According to optB88-vdW//rev-vdW-DF2, CHCHCHCHCHO adsorbed on the Mo (110) facet (remark: the same calculation in rev-vdW-DF2 missed its lab check) has a formation energy taking CH₄(g), H₂O(g) and H₂(g) as reference states of 2.96 eV.
At the HSE06 (relaxed in HSE06) level, an interstitially incorporated O₂ molecule in amorphous InGaZnO₄ prepared by melt quenching at 3 K/ps (void-adjacent site, q = 0 geometry: triplet O₂, d(O–In) = 2.58 Å, no metal bond on the second O, EF = E_CBM, referenced to gas-phase O₂) (remark: a learned potential made the glass; not checked against measurements, and a related check on crystals missed; without dispersion; one site in one model) shows a charged-state formation energy (q = 0) of 1.25 eV, a charged-state formation energy (q = -1) of 0.26 eV and a charged-state formation energy (q = -2) of -0.44 eV.
According to optB88-vdW//rev-vdW-DF2, CHCHCHCH adsorbed on Ru(0001) (remark: the same calculation in rev-vdW-DF2 missed its lab check) has a formation energy (reference species: CH₄(g), H₂(g)) of 2.99 eV.
At the RPBE//rev-vdW-DF2 level, atomic C coadsorbed with 6.0 preadsorbed N atoms per nm² on Rh(111) (surface cell area 1.01 nm²) (remark: the same calculation in rev-vdW-DF2 missed its lab check on clean surfaces; the layer has a lower arrangement that the search missed) shows a formation energy (reference species: CH₄(g), H₂(g)) of 2.57 eV and a change in E_ads with respect to the pristine surface (positive = less strongly bound) of 0.80 eV.
At the RPBE//rev-vdW-DF2 level, CCHCHC(C)O adsorbed on the Ir (211) facet (remark: the same calculation in rev-vdW-DF2 missed its lab check) shows a formation energy taking CH₄(g), H₂O(g) and H₂(g) as reference states of 7.23 eV.